hexagonal Cr2GeN (space group P63/mmc, #194), in the unit cell of Ti2GeN
functional: v2-sregTM
net magnetic moment μ: 1.24 μ_B/atom